Relaxed structures from a DFT study of these cases:
- a Si vacancy with added H near the interface of pseudomorphic Si0.5Ge0.5 on Si(001)
- a Si vacancy near the interface of pseudomorphic Si0.5Ge0.5 on Si(001)

They can include metastable forms and reference structures, such as a clean host or a free molecule. Learned potentials proposed many of the starting structures, and made any amorphous part.

A periodic cell (Ge60HSi179, net moment 1 μB), relaxed in HSE06:
240
Lattice="12.174 0 0 0 12.174 0 0 0 33.1968" pbc="T T T"
Ge 7.91 0.607 0.684
Si 11.592 1.829 0.666
Si 3.043 3.031 0.724
Si 6.67 4.277 0.666
Ge 10.345 5.482 0.661
Ge 1.834 6.68 0.71
Si 5.465 7.979 0.684
Ge 9.119 9.174 0.697
Ge 0.633 10.323 0.691
Si 4.269 11.584 0.719
Ge 6.069 6.119 2.05
Ge 0.023 0.029 2.106
Si 3.648 1.214 2.107
Ge 7.244 2.46 2.104
Ge 10.994 3.635 2.095
Si 2.41 4.821 2.108
Ge 9.785 7.325 2.127
Si 1.227 8.504 2.12
Si 4.89 9.773 2.092
Si 8.475 10.97 2.123
Si 1.862 0.615 3.513
Si 5.439 1.79 3.515
Ge 9.123 3.043 3.52
Si 0.624 4.258 3.519
Ge 4.225 5.475 3.499
Ge 7.896 6.731 3.526
Si 11.638 7.879 3.517
Ge 3.056 9.15 3.508
Si 6.679 10.364 3.509
Ge 10.316 11.557 3.506
Ge 1.218 2.424 4.945
Ge 4.854 3.614 4.945
Si 0.02 6.061 4.888
Si 3.64 7.302 4.903
Si 7.277 8.562 4.897
Ge 10.987 9.696 4.907
Si 2.459 11.001 4.906
Si 6.072 12.168 4.899
Ge 9.717 1.209 4.993
Ge 8.49 4.87 4.968
Si 7.84 0.606 6.328
Ge 1.839 6.649 6.319
Ge 5.468 7.893 6.294
Ge 9.116 9.077 6.325
Ge 0.639 10.407 6.341
Si 4.26 11.588 6.278
Si 11.571 1.804 6.379
Si 3.03 3.045 6.371
Si 6.679 4.208 6.357
Ge 10.392 5.466 6.352
Si 7.254 2.4 7.719
Si 10.987 3.61 7.733
Ge 1.189 8.505 7.749
Ge 4.839 9.766 7.705
Ge 8.541 10.975 7.725
Si 12.172 0.025 7.791
Ge 3.647 1.201 7.751
Si 2.456 4.834 7.757
Ge 6.073 6.036 7.76
Si 9.71 7.262 7.765
Si 5.479 1.845 9.15
Ge 9.122 2.992 9.082
Si 7.914 6.67 9.133
Si 10.373 11.526 9.146
Si 1.81 0.599 9.169
Ge 0.625 4.213 9.171
Si 4.238 5.42 9.163
Ge 11.513 7.873 9.201
Ge 3.023 9.134 9.19
Ge 6.691 10.349 9.155
Si 4.828 3.612 10.544
Ge 8.506 4.841 10.528
Ge 6.099 0.041 10.583
Ge 9.727 1.156 10.56
Si 1.259 2.385 10.588
Si 0.02 6.039 10.588
Ge 3.647 7.24 10.593
Ge 7.302 8.475 10.572
Si 10.9 9.73 10.564
Si 2.386 10.979 10.551
Si 7.927 0.585 12.021
Ge 11.592 1.772 11.986
Si 3.053 3.009 11.968
Ge 6.662 4.183 11.97
Ge 10.356 5.437 11.979
Si 1.809 6.606 11.983
Si 5.482 7.854 11.979
Si 9.113 9.155 11.97
Ge 0.567 10.34 11.954
Ge 4.207 11.576 11.961
Si 3.646 1.223 13.376
Si 7.323 2.379 13.399
Si 2.425 4.804 13.361
Ge 6.048 6.041 13.418
Ge 9.681 7.306 13.373
Ge 1.2 8.458 13.357
Ge 4.879 9.699 13.352
Si 8.546 10.947 13.374
Si 12.134 12.122 13.415
Ge 10.927 3.586 13.459
Ge 1.816 0.587 14.755
Ge 5.485 1.782 14.81
Si 0.632 4.231 14.762
Si 4.201 5.405 14.792
Si 7.902 6.616 14.797
Ge 11.52 7.919 14.825
Ge 3.054 9.049 14.805
Ge 6.726 10.339 14.793
Si 10.328 11.522 14.793
Si 9.065 2.963 14.851
Ge 1.196 2.429 16.207
Si 4.854 3.633 16.186
Si 8.507 4.813 16.175
Ge 0.02 6.031 16.185
Si 3.646 7.207 16.186
Ge 7.32 8.446 16.202
Si 10.917 9.758 16.219
Ge 2.427 10.921 16.219
Si 6.08 12.123 16.246
Ge 9.644 1.093 16.29
Si 6.69 4.208 17.544
Si 10.343 5.387 17.538
Si 11.53 1.781 17.598
Si 3.061 3.029 17.579
Si 1.847 6.676 17.584
Si 5.451 7.84 17.552
Si 9.143 9.073 17.616
Si 0.562 10.329 17.584
Si 4.277 11.538 17.606
Si 7.808 0.379 17.782
Si 3.64 1.204 18.944
Si 7.28 2.38 18.939
Si 10.945 3.612 18.939
Si 2.448 4.855 18.939
Si 6.105 6.044 18.915
Si 9.796 7.221 18.881
Si 1.215 8.512 18.919
Si 4.847 9.665 18.882
Si 12.127 12.14 18.949
Si 8.385 10.612 19.232
Si 7.947 6.718 20.227
Si 1.794 0.612 20.289
Si 5.43 1.908 20.308
Si 9.105 3.042 20.286
Si 0.605 4.259 20.28
Si 4.264 5.514 20.284
Si 11.574 7.898 20.28
Si 3.038 9.159 20.271
Si 10.296 11.518 20.321
H 6.322 11.185 20.827
Si 7.467 8.775 21.278
Si 9.726 1.219 21.645
Si 1.213 2.447 21.645
Si 8.531 4.902 21.627
Si 0.03 6.095 21.64
Si 3.684 7.361 21.618
Si 2.451 10.986 21.641
Si 6.025 0.158 21.727
Si 4.854 3.722 21.664
Si 11.018 9.74 21.66
Si 5.597 8.106 22.785
Si 9.136 9.177 22.927
Si 7.912 0.664 23.024
Si 11.557 1.843 22.996
Si 3.031 3.085 23.006
Si 6.705 4.324 22.991
Si 10.361 5.504 22.986
Si 1.86 6.732 22.99
Si 0.647 10.37 23.011
Si 4.227 11.637 23.038
Si 6.13 6.233 24.242
Si 9.733 7.346 24.314
Si 4.903 9.783 24.306
Si 8.526 10.981 24.334
Si 0.004 0.024 24.356
Si 3.63 1.279 24.385
Si 7.309 2.498 24.367
Si 10.961 3.68 24.352
Si 2.443 4.915 24.356
Si 1.24 8.545 24.357
Si 4.305 5.565 25.644
Si 1.814 0.652 25.728
Si 5.483 1.873 25.713
Si 9.14 3.083 25.721
Si 0.612 4.302 25.71
Si 7.921 6.744 25.685
Si 11.562 7.953 25.69
Si 3.08 9.156 25.685
Si 6.705 10.382 25.698
Si 10.347 11.589 25.705
Si 4.891 3.725 27.035
Si 2.454 10.984 27.049
Si 6.094 0.034 27.059
Si 9.743 1.245 27.069
Si 1.215 2.481 27.078
Si 8.522 4.914 27.061
Si 12.167 6.128 27.062
Si 3.667 7.338 27.054
Si 7.311 8.557 27.06
Si 10.96 9.768 27.067
Si 7.914 0.635 28.426
Si 11.569 1.857 28.432
Si 3.062 3.098 28.405
Si 6.703 4.293 28.426
Si 10.347 5.513 28.427
Si 1.832 6.731 28.413
Si 5.487 7.935 28.418
Si 9.132 9.159 28.428
Si 0.626 10.376 28.411
Si 4.269 11.596 28.418
Si 0.021 0.026 29.779
Si 3.66 1.257 29.767
Si 7.301 2.457 29.788
Si 10.955 3.68 29.788
Si 2.441 4.906 29.78
Si 6.084 6.11 29.787
Si 9.732 7.33 29.79
Si 1.225 8.555 29.779
Si 4.874 9.761 29.771
Si 8.523 10.986 29.789
Si 1.848 0.632 31.146
Si 9.131 3.058 31.145
Si 0.623 4.275 31.139
Si 11.568 7.939 31.131
Si 3.056 9.154 31.141
Si 6.689 10.368 31.14
Si 10.365 11.591 31.133
Si 5.469 1.85 31.151
Si 4.262 5.502 31.157
Si 7.902 6.716 31.151
Si 6.056 0.008 32.501
Si 9.77 1.237 32.504
Si 1.238 2.452 32.516
Si 4.843 3.665 32.525
Si 8.483 4.87 32.496
Si 0.008 6.108 32.473
Si 3.67 7.338 32.511
Si 7.278 8.541 32.504
Si 10.959 9.763 32.485
Si 2.479 10.979 32.51

A periodic cell (Ge60HSi179, charge -1, net moment 2 μB), relaxed in HSE06:
240
Lattice="12.174 0 0 0 12.174 0 0 0 33.1968" pbc="T T T"
Ge 7.907 0.601 0.685
Si 11.59 1.823 0.669
Si 3.042 3.025 0.727
Si 6.668 4.272 0.666
Ge 10.342 5.476 0.663
Ge 1.832 6.673 0.712
Si 5.462 7.973 0.683
Ge 9.114 9.168 0.699
Ge 0.628 10.315 0.696
Si 4.267 11.578 0.721
Ge 6.071 6.116 2.049
Ge 0.024 0.025 2.109
Si 3.651 1.211 2.108
Ge 7.246 2.458 2.105
Ge 10.995 3.631 2.096
Si 2.412 4.817 2.109
Ge 9.785 7.322 2.128
Si 1.227 8.499 2.122
Si 4.892 9.769 2.093
Si 8.476 10.967 2.125
Si 1.864 0.616 3.513
Si 5.442 1.79 3.516
Ge 9.125 3.043 3.521
Si 0.626 4.258 3.519
Ge 4.228 5.475 3.498
Ge 7.897 6.732 3.526
Si 11.638 7.879 3.518
Ge 3.057 9.151 3.508
Si 6.68 10.365 3.51
Ge 10.316 11.558 3.508
Ge 1.223 2.428 4.944
Ge 4.861 3.617 4.944
Si 0.025 6.064 4.888
Si 3.646 7.305 4.902
Si 7.283 8.565 4.896
Ge 10.993 9.7 4.907
Si 2.467 11.006 4.904
Si 6.079 12.172 4.899
Ge 9.722 1.212 4.994
Ge 8.495 4.873 4.967
Si 7.846 0.614 6.33
Ge 1.844 6.657 6.315
Ge 5.473 7.9 6.293
Ge 9.121 9.087 6.325
Ge 0.646 10.418 6.337
Si 4.266 11.595 6.277
Si 11.576 1.812 6.379
Si 3.037 3.053 6.369
Si 6.686 4.214 6.357
Ge 10.396 5.474 6.351
Ge 3.658 1.211 7.749
Si 7.262 2.409 7.721
Si 10.994 3.621 7.731
Ge 1.202 8.52 7.742
Ge 4.851 9.776 7.704
Ge 8.55 10.985 7.727
Si 0.008 0.036 7.79
Si 2.465 4.845 7.752
Ge 6.083 6.046 7.758
Si 9.72 7.274 7.763
Ge 9.132 3.006 9.084
Si 7.923 6.686 9.13
Si 10.384 11.542 9.146
Si 1.821 0.613 9.166
Si 5.487 1.858 9.151
Ge 0.633 4.23 9.165
Si 4.247 5.434 9.157
Ge 11.527 7.895 9.19
Ge 3.035 9.147 9.186
Ge 6.701 10.363 9.157
Si 4.836 3.63 10.542
Ge 8.518 4.86 10.525
Si 2.402 10.994 10.545
Ge 6.11 0.057 10.586
Ge 9.744 1.173 10.563
Si 1.27 2.405 10.582
Si 0.04 6.067 10.573
Ge 3.664 7.254 10.588
Ge 7.316 8.49 10.573
Si 10.917 9.748 10.562
Ge 0.588 10.356 11.949
Si 7.941 0.607 12.021
Ge 11.612 1.791 11.987
Si 3.057 3.034 11.967
Ge 6.669 4.205 11.963
Ge 10.377 5.477 11.957
Si 1.828 6.626 11.977
Si 5.494 7.874 11.979
Si 9.128 9.177 11.967
Ge 4.217 11.593 11.962
Si 3.651 1.247 13.367
Si 7.336 2.407 13.39
Ge 10.959 3.636 13.428
Si 2.44 4.832 13.369
Ge 6.06 6.062 13.419
Ge 9.698 7.33 13.371
Ge 1.227 8.475 13.353
Ge 4.894 9.718 13.355
Si 8.564 10.969 13.371
Si 12.166 12.139 13.412
Ge 1.844 0.594 14.771
Ge 5.487 1.808 14.793
Si 9.099 3.035 14.801
Si 0.645 4.26 14.77
Si 4.215 5.435 14.802
Si 7.913 6.647 14.793
Ge 11.547 7.94 14.814
Ge 3.071 9.069 14.815
Ge 6.742 10.364 14.791
Si 10.357 11.545 14.778
Ge 9.7 1.184 16.201
Ge 1.22 2.451 16.206
Si 4.868 3.654 16.183
Si 8.519 4.847 16.171
Ge 0.021 6.059 16.201
Si 3.671 7.235 16.207
Ge 7.329 8.468 16.203
Si 10.945 9.774 16.206
Si 6.089 12.161 16.224
Ge 2.478 10.938 16.252
Si 6.697 4.243 17.541
Si 7.881 0.511 17.638
Si 11.548 1.811 17.588
Si 3.084 3.036 17.582
Si 10.328 5.442 17.561
Si 1.86 6.694 17.593
Si 5.465 7.89 17.582
Si 9.153 9.14 17.592
Si 0.586 10.345 17.587
Si 4.347 11.506 17.65
Si 3.668 1.197 18.936
Si 7.296 2.412 18.913
Si 10.941 3.637 18.935
Si 2.454 4.861 18.941
Si 6.106 6.064 18.914
Si 9.757 7.286 18.908
Si 1.249 8.532 18.939
Si 12.135 12.16 18.948
Si 5.065 9.704 19.013
Si 8.367 10.818 19.023
Si 1.814 0.609 20.278
Si 5.46 1.887 20.297
Si 9.111 3.037 20.286
Si 0.606 4.261 20.279
Si 4.27 5.509 20.29
Si 7.917 6.719 20.273
Si 11.578 7.91 20.276
Si 3.118 9.164 20.257
Si 10.263 11.53 20.262
H 6.417 11.155 20.865
Si 7.266 8.65 21.436
Si 9.721 1.204 21.632
Si 1.212 2.438 21.637
Si 8.518 4.884 21.625
Si 0.004 6.091 21.639
Si 3.659 7.34 21.637
Si 10.942 9.74 21.63
Si 2.443 10.963 21.63
Si 6.043 0.132 21.726
Si 4.86 3.698 21.655
Si 5.53 7.971 22.917
Si 9.064 9.139 22.917
Si 7.913 0.651 23.033
Si 11.551 1.83 22.985
Si 3.032 3.063 23
Si 6.698 4.295 23.001
Si 10.34 5.493 22.988
Si 1.832 6.712 22.989
Si 0.603 10.354 22.977
Si 4.228 11.603 23.027
Si 12.167 0.006 24.344
Si 10.95 3.665 24.347
Si 6.087 6.143 24.324
Si 9.716 7.339 24.319
Si 1.211 8.536 24.346
Si 4.876 9.75 24.328
Si 8.512 10.954 24.331
Si 3.628 1.248 24.376
Si 7.306 2.476 24.375
Si 2.43 4.891 24.355
Si 1.805 0.63 25.72
Si 5.473 1.848 25.716
Si 9.134 3.068 25.726
Si 0.6 4.28 25.709
Si 4.268 5.504 25.695
Si 7.911 6.716 25.699
Si 11.547 7.931 25.693
Si 3.048 9.143 25.692
Si 6.69 10.361 25.701
Si 10.336 11.568 25.698
Si 6.083 0.012 27.063
Si 9.736 1.224 27.067
Si 1.205 2.458 27.076
Si 4.869 3.677 27.067
Si 8.519 4.894 27.074
Si 12.161 6.109 27.064
Si 3.646 7.319 27.059
Si 7.3 8.536 27.064
Si 10.95 9.751 27.067
Si 2.435 10.968 27.056
Si 7.906 0.619 28.426
Si 11.56 1.838 28.432
Si 3.042 3.063 28.425
Si 6.694 4.272 28.432
Si 10.344 5.495 28.434
Si 1.82 6.713 28.422
Si 5.472 7.919 28.418
Si 9.122 9.145 28.429
Si 0.61 10.361 28.418
Si 4.256 11.577 28.421
Si 0.011 0.012 29.786
Si 3.648 1.23 29.782
Si 7.296 2.44 29.793
Si 10.953 3.663 29.792
Si 2.434 4.888 29.786
Si 6.076 6.095 29.787
Si 9.727 7.318 29.791
Si 1.216 8.541 29.784
Si 4.866 9.745 29.773
Si 8.516 10.972 29.791
Si 9.127 3.046 31.148
Si 0.617 4.262 31.145
Si 7.896 6.705 31.149
Si 11.56 7.928 31.136
Si 3.048 9.141 31.144
Si 6.681 10.357 31.14
Si 10.356 11.581 31.137
Si 1.837 0.614 31.158
Si 5.463 1.836 31.154
Si 4.257 5.489 31.159
Si 9.767 1.228 32.508
Si 1.236 2.441 32.522
Si 4.842 3.654 32.527
Si 8.481 4.862 32.495
Si 0.004 6.098 32.475
Si 3.667 7.327 32.512
Si 7.275 8.532 32.503
Si 10.955 9.755 32.489
Si 2.474 10.965 32.518
Si 6.053 12.171 32.503

A periodic cell (Ge60HSi179, charge -1), relaxed in HSE06:
240
Lattice="12.174 0 0 0 12.174 0 0 0 33.1968" pbc="T T T"
Ge 7.91 0.608 0.676
Si 11.592 1.83 0.658
Si 3.043 3.032 0.715
Si 6.668 4.279 0.656
Ge 10.345 5.482 0.654
Ge 1.834 6.68 0.702
Si 5.464 7.98 0.675
Ge 9.118 9.174 0.691
Ge 0.633 10.323 0.685
Si 4.27 11.586 0.712
Ge 6.074 6.121 2.043
Ge 0.027 0.031 2.102
Si 3.653 1.216 2.101
Ge 7.248 2.463 2.098
Ge 10.999 3.636 2.09
Si 2.415 4.822 2.102
Ge 9.789 7.326 2.123
Si 1.231 8.505 2.115
Si 4.895 9.774 2.087
Si 8.479 10.972 2.118
Si 1.868 0.615 3.51
Si 5.446 1.79 3.511
Ge 9.13 3.042 3.516
Si 0.631 4.257 3.516
Ge 4.233 5.473 3.496
Ge 7.902 6.73 3.523
Si 11.644 7.878 3.514
Ge 3.062 9.15 3.505
Si 6.685 10.364 3.506
Ge 10.322 11.557 3.504
Ge 1.228 2.425 4.944
Ge 4.867 3.614 4.945
Si 0.031 6.061 4.888
Si 3.651 7.302 4.901
Si 7.288 8.562 4.896
Ge 10.997 9.696 4.907
Si 2.47 11.003 4.904
Si 6.084 12.169 4.897
Ge 9.728 1.21 4.993
Ge 8.502 4.87 4.967
Si 7.853 0.605 6.33
Ge 1.852 6.647 6.319
Ge 5.48 7.89 6.295
Ge 9.127 9.075 6.328
Ge 0.652 10.408 6.34
Si 4.273 11.588 6.277
Si 11.584 1.804 6.382
Si 3.044 3.045 6.371
Si 6.695 4.204 6.361
Ge 10.405 5.464 6.355
Si 7.275 2.397 7.727
Si 11.004 3.609 7.739
Ge 1.206 8.506 7.75
Ge 4.857 9.766 7.705
Ge 8.557 10.975 7.73
Si 0.016 0.025 7.795
Ge 3.666 1.201 7.752
Si 2.474 4.834 7.761
Ge 6.091 6.034 7.763
Si 9.726 7.261 7.77
Ge 9.146 2.985 9.097
Si 7.932 6.665 9.141
Si 1.831 0.597 9.172
Si 5.498 1.842 9.157
Ge 0.645 4.213 9.179
Si 4.258 5.415 9.168
Ge 11.532 7.875 9.203
Ge 3.043 9.132 9.192
Ge 6.709 10.346 9.16
Si 10.392 11.525 9.152
Ge 8.525 4.836 10.54
Ge 6.121 0.039 10.591
Ge 9.76 1.149 10.58
Si 1.286 2.384 10.595
Si 4.85 3.608 10.556
Si 0.043 6.044 10.593
Ge 3.674 7.239 10.595
Ge 7.324 8.472 10.579
Si 10.924 9.731 10.572
Si 2.412 10.977 10.554
Si 7.95 0.58 12.032
Ge 11.636 1.76 12.008
Si 3.078 3.001 11.984
Ge 6.682 4.175 11.989
Ge 10.379 5.441 11.983
Si 1.839 6.607 11.986
Si 5.505 7.852 11.989
Si 9.136 9.154 11.978
Ge 0.596 10.338 11.959
Ge 4.231 11.568 11.971
Si 3.673 1.21 13.392
Si 7.343 2.365 13.419
Si 2.453 4.807 13.369
Ge 6.072 6.042 13.433
Ge 9.702 7.308 13.385
Ge 1.24 8.459 13.361
Ge 4.911 9.695 13.369
Si 8.573 10.945 13.386
Si 0.021 12.111 13.445
Ge 10.959 3.589 13.456
Ge 1.885 0.546 14.817
Ge 5.507 1.747 14.837
Si 9.1 2.972 14.844
Si 0.661 4.228 14.766
Si 4.225 5.404 14.808
Si 7.92 6.63 14.817
Ge 11.558 7.919 14.817
Ge 3.085 9.047 14.826
Ge 6.758 10.333 14.815
Si 10.366 11.527 14.79
Ge 1.234 2.427 16.209
Si 4.874 3.615 16.184
Si 8.526 4.813 16.174
Ge 0.035 6.028 16.188
Si 3.673 7.206 16.206
Ge 7.337 8.45 16.243
Si 10.963 9.759 16.203
Ge 9.686 1.113 16.276
Ge 2.545 10.891 16.32
Si 6.116 12.095 16.298
Si 6.708 4.185 17.533
Si 10.349 5.406 17.543
Si 11.565 1.796 17.592
Si 3.097 3.001 17.589
Si 1.859 6.666 17.586
Si 5.453 7.847 17.596
Si 9.191 9.119 17.607
Si 0.6 10.329 17.585
Si 7.883 0.393 17.769
Si 4.426 11.411 17.775
Si 7.312 2.377 18.932
Si 10.955 3.624 18.933
Si 2.46 4.837 18.938
Si 6.101 6.009 18.886
Si 9.778 7.248 18.875
Si 1.209 8.499 18.923
Si 0.022 12.165 18.938
Si 3.703 1.17 18.953
Si 5.083 9.54 19.2
Si 8.466 10.68 19.216
Si 7.891 6.782 20.191
Si 1.843 0.617 20.287
Si 5.461 1.928 20.31
Si 9.109 3.084 20.283
Si 0.609 4.265 20.277
Si 4.262 5.518 20.283
Si 11.557 7.909 20.274
Si 3.031 9.127 20.26
Si 10.362 11.571 20.276
H 6.401 11.248 20.805
Si 7.19 8.902 21.028
Si 9.733 1.244 21.625
Si 1.218 2.448 21.637
Si 8.498 4.961 21.603
Si 0.002 6.099 21.632
Si 3.633 7.339 21.637
Si 10.969 9.76 21.635
Si 2.439 10.961 21.628
Si 6.037 0.18 21.732
Si 4.853 3.73 21.661
Si 5.56 8.083 22.764
Si 8.983 9.212 22.769
Si 7.921 0.687 23.019
Si 11.554 1.858 22.986
Si 3.029 3.084 23
Si 6.696 4.343 22.985
Si 10.326 5.528 22.972
Si 1.819 6.716 22.994
Si 0.613 10.367 22.99
Si 4.224 11.62 23.016
Si 6.098 6.241 24.237
Si 9.665 7.412 24.231
Si 12.164 0.027 24.34
Si 10.943 3.699 24.335
Si 1.212 8.549 24.345
Si 4.882 9.764 24.29
Si 8.509 10.973 24.29
Si 3.627 1.268 24.364
Si 7.306 2.517 24.354
Si 2.425 4.908 24.356
Si 4.286 5.562 25.64
Si 11.509 7.968 25.642
Si 1.804 0.652 25.71
Si 5.475 1.876 25.695
Si 9.132 3.094 25.712
Si 0.591 4.305 25.703
Si 7.905 6.759 25.655
Si 3.057 9.162 25.672
Si 6.69 10.384 25.669
Si 10.325 11.587 25.676
Si 6.085 0.034 27.039
Si 9.73 1.244 27.048
Si 4.876 3.723 27.024
Si 8.512 4.932 27.04
Si 12.136 6.147 27.03
Si 3.648 7.343 27.041
Si 7.298 8.564 27.04
Si 10.943 9.774 27.047
Si 2.438 10.987 27.039
Si 1.201 2.481 27.064
Si 7.904 0.637 28.41
Si 11.556 1.853 28.417
Si 3.048 3.097 28.394
Si 6.695 4.299 28.407
Si 10.335 5.519 28.412
Si 1.808 6.739 28.39
Si 5.475 7.941 28.401
Si 9.119 9.164 28.413
Si 0.61 10.378 28.397
Si 4.26 11.599 28.402
Si 0.011 0.027 29.77
Si 3.652 1.258 29.756
Si 7.295 2.462 29.771
Si 10.947 3.682 29.771
Si 2.427 4.913 29.76
Si 6.076 6.115 29.771
Si 9.723 7.337 29.778
Si 1.215 8.56 29.767
Si 4.867 9.765 29.758
Si 8.515 10.99 29.777
Si 1.841 0.632 31.137
Si 5.464 1.853 31.137
Si 9.126 3.06 31.132
Si 0.615 4.276 31.126
Si 4.252 5.506 31.14
Si 7.895 6.718 31.138
Si 11.56 7.941 31.122
Si 3.049 9.156 31.129
Si 6.683 10.371 31.129
Si 10.357 11.593 31.125
Si 6.054 0.012 32.491
Si 9.768 1.24 32.495
Si 1.236 2.454 32.506
Si 4.84 3.669 32.512
Si 8.481 4.873 32.484
Si 0.005 6.109 32.463
Si 3.667 7.34 32.5
Si 7.276 8.544 32.494
Si 10.956 9.765 32.478
Si 2.477 10.98 32.502
